Calculated properties

C2H12F6N6Ti (C2/m) by r²SCAN+rVV10 -> cell volume per atom 9.3 Å3/atom